Simulation summary

## Sc₂Ge₂Te₅ in Cm
r2SCAN+rVV10 results
calculated minimum direct energy gap: 0.71 eV

## KBaNb₂O₆ in Fm-3m, (211)-oriented surface
r2SCAN results
E_surf: 1.22 J m⁻²

## InGaGe₂Te in I-4m2
r2SCAN+rVV10 results
incompressibility: 53 GPa

## CuFeIn2O5 in P-6m2
r2SCAN+U+rVV10 results
energy gain ΔE of the lowest spin order identified, collinear or noncollinear, vs. the candidate's own order: 13.7 meV per magnetic atom
non-collinear energy gain ΔE at fixed cell and atomic positions: 17.8 meV per magnetic atom
angle between the nearest non-collinear spins: 120 °
noncollinear (NCL) energy gain ΔE vs. the lowest collinear (CL) state: 13.7 meV per magnetic atom
energy gain of noncoplanar order over the lowest coplanar or collinear state: 0.0 meV per magnetic atom
EFM − E_min (minimum over collinear and non-collinear orders): 214 meV per magnetic atom

## ErFeZn₂ in Cmm2
r2SCAN results
remark: 4f moments left out
maximum on-site magnetic moment: 2.92 μB
magnetic polarization J: 0.45 T
spin polarization ratio at the Fermi energy (absolute value): 17 %

## LaMgNiN₂ in P4/nmm
the learned potential PET-OMATPES, at its own relaxed structure and not DFT's results
volume after relaxation with a machine learning potential: 15.99 Å³ per atom
MLFF-predicted E_form after MLFF relaxation: -0.875 eV atom⁻¹
machine-learned force field energy above the hull of competing phases at MLFF-optimised geometries: 59 meV/atom

## CaBe(CO₃)₂ in C2/c
G0W0@r2SCAN results
calculated smallest vertical QP gap minus fundamental QP gap (G₀W₀ without e–h interaction): 0.16 eV

## Sr3Al2As4 in C2/c
diffusion Monte Carlo on cohesion (with LDA's fixed nodes, against r2SCAN) results
cohesive energy correction ΔE_coh from diffusion quantum Monte Carlo: -0.08 eV atom⁻¹

## Y₃BiO₆ in Cmc2₁
r2SCAN+rVV10 results
magnetic moment: 0.00 Bohr magnetons per atom

## V₃W₂B₄C₃ in P-6m2, (10-13)-oriented surface
r2SCAN results
E_surf: 3.12 J m⁻²

## beta-FeB in Pnma, (211)-oriented surface
r2SCAN results
E_surf: 2.41 J m⁻²

## ZrFe2Co6Al3 in Immm, (132) surface
r2SCAN results
E_surf: 2.33 J m⁻²